Crystal	Space group	Case	Method	Remark	Result
(110)-oriented BiCr2O5 surface	P2_12_12_1	-	DFT (r2SCAN)	-	E_surf 0.92 J m⁻²
AgZn5C3	P3	-	DFT (r2SCAN)	-	density 6.48 g/cm3
Ca5Bi3	P6_3/mcm	-	r2SCAN+rVV10	-	density 5.37 g/cm3; decomposition energy (negative if stable) 12 meV per atom; crystal binding energy relative to isolated atoms 3.38 eV atom⁻¹; DOS(EF) 0.10 per eV per atom
beta-HgS	F-43m	-	r2SCAN+rVV10	-	G 13 GPa; E-modulus 37 GPa
Cu2RuO5	Imma	-	DFT (r2SCAN)	-	largest atom-resolved magnetic moment 0.50 μB; saturation magnetization 0.00 T; magnitude of the spin polarization at the Fermi level 0.00 %; FM stabilisation energy against the most favourable competing order -9 meV per magnetic atom
MgFeAlTe4	P3m1	-	DFT (r2SCAN)	-	V/N 31.3 Å³ per atom
SrW3	P-3m1	-	DFT (r2SCAN)	-	V/N 27.0 Å³ per atom
Ga4Si	Pmma	-	DFT (r2SCAN)	-	V/N 18.4 Å³ per atom
TaMn3Co4	I4/mmm	-	revTPSS	-	E_form -0.09 eV atom⁻¹
NiMoO3	Pm	-	r2SCAN+U	-	E_form -1.64 eV atom⁻¹
SrSi6	Cmcm	-	DFT (r2SCAN)	-	E_form -0.07 eV atom⁻¹
Tb2MgS4	Pca2_1	-	DFT (r2SCAN)	-	E_form -2.18 eV atom⁻¹
BaZn5	Cmcm	-	the learned potential PET-MAD, at its own relaxed structure and not DFT's	-	V0 (MLIP-relaxed structure) 19.51 Å³ per atom; formation energy from a machine learning potential at its own optimized geometries -0.274 eV atom⁻¹; formation energy with respect to competing phases, with relaxations and energies from the same ML interatomic potential -38 meV per atom
CsFeMoO5	P212121	(102) surface	DFT (r2SCAN)	perhaps lowered by a distortion	E_surf 0.44 J m⁻²
Sr2LaSi	P4_2/n	-	DFT (r2SCAN)	-	density 3.91 g/cm3; decomposition energy (negative if stable) 94 meV per atom; crystal binding energy relative to isolated atoms 3.37 eV atom⁻¹; DOS(EF) 0.37 per eV per atom
Bi2CrSbS6	Pmn2_1	-	r2SCAN+rVV10	-	V/N 23.6 Å³ per atom